{"formula": "Ba3SrBi2S", "sg": "Immm", "xc": "AM05", "remark": "doubtful", "hole effective mass mh* harmonically averaged over directions [m₀]": 0.451}
{"formula": "tetragonal MnFe₂CoNi₂", "sg": "P4mm, no. 99", "case": "(110) facet, 6.9 Å thin film", "xc": "r2SCAN", "spin polarisation near the Fermi level [%]": -57.69, "largest local magnetic moment (spin contribution) [Bohr magnetons]": 4.007}
{"formula": "tetragonal Ir₄CoAl₅", "sg": "P4/mmm, no. 123", "case": "(110) facet, 6.3 Å thin film", "xc": "BEEF-vdW", "remark": "doubtful: it includes the strain energy of another functional's geometry", "surface energy σ [J m-2]": 2.10}
{"formula": "CsNaPH", "sg": "P3m1", "case": "(11-20) surface, 20.3 Å film", "xc": "HISS", "remark": "doubtful: it includes the strain energy of another functional's geometry", "surface energy σ [J m-2]": 0.33}
{"formula": "NbWMo6", "sg": "P4/mmm", "case": "neutral Nb vacancy, 32-atom cell", "xc": "HSEsol", "density of states within about 0.4 eV of the Fermi energy [states/eV per atom]": 0.475}
{"formula": "HfAgZn", "sg": "I4mm", "case": "neutral Zn vacancy, 27-atom cell, from the pure elements", "xc": "vdW-DF-C09", "remark": "doubtful: it includes the strain energy of another functional's geometry", "defect formation enthalpy ΔHf [eV]": 1.95}
{"formula": "Hf3RhCo2", "sg": "P4/mmm", "case": "neutral Co-on-Hf antisite (8-fold site), 24-atom cell", "xc": "PBEsol", "density of states within about 0.4 eV of the Fermi energy [states/eV per atom]": 0.892, "spin polarisation near the Fermi level [%]": 5.12, "total spin magnetic moment of the cell [Bohr magnetons]": 2.137, "largest local magnetic moment (spin contribution) [Bohr magnetons]": 1.245}
{"formula": "tetragonal K₂CdGeO₄", "sg": "I4̄, no. 82", "case": "point defect In_Ge, 1 out of 4", "xc": "r2SCAN+rVV10", "theoretical largest Eg near the Fermi energy [eV]": 2.393, "theoretical energy gap between occupied and unoccupied states [eV]": 0.185}
{"formula": "orthorhombic LaCu₂Au", "sg": "Cmcm, no. 63", "xc": "PET-OMat-S (machine-learned potential)", "atomic volume [Å³ per atom]": 20.4}
{"formula": "rhombohedral CdAlSbSe", "sg": "R3m, no. 160", "case": "(112̄0) facet, 19.5 Å thin film", "xc": "mBEEF", "remark": "doubtful: it includes the strain energy of another functional's geometry", "surface energy σ [J m-2]": 0.45}
{"formula": "trigonal Pt₂Al₃", "sg": "P3̄m1, no. 164", "case": "point defect Na_Al (6-fold site), 1 out of 18", "xc": "HSE06", "ΔE_sub [eV]": 2.49}
{"formula": "trigonal Al₂In₁₃Ga₉Se₂₄", "sg": "P3, no. 143", "case": "large pair separation", "xc": "rVV10", "defect–defect interaction energy (negative if attractive) [eV]": -0.088}